First-principles data

## Sr6In2GaSi3 in C2, monoclinic
r2SCAN+SOC results
enthalpy of formation: -0.5 eV per atom

## Si3O4 in P21/c, monoclinic
HSE results
remark: doubtful: it includes the strain energy of another functional's geometry
enthalpy of formation: -2.0 eV per atom

## inverse Heusler Ti2CoGa
DFT-LDA results
enthalpy of formation: -0.3 eV per atom

## Mg3ZnO4 in P4/mmm
r²SCAN results
enthalpy of formation: -2.7 eV per atom

## Ta2V3Cr in R-3m, rhombohedral
MACE-MPA-0 (machine-learned potential) results
enthalpy of formation: -0.2 eV per atom

## ordered Cd0.25Zn0.75Se0.75Te0.25 in R3m, rhombohedral
r2SCAN+D3(BJ)-ATM results
remark: doubtful: it includes the strain energy of another functional's geometry
enthalpy of formation: -0.7 eV per atom

## Ni3Ag2Bi in P-6m2, hexagonal
SevenNet-0 (machine-learned potential) results
enthalpy of formation: 0.2 eV per atom

## TiCu2Ir in Pmm2, orthorhombic
MS2 results
remark: doubtful: it includes the strain energy of another functional's geometry
enthalpy of formation: -0.3 eV per atom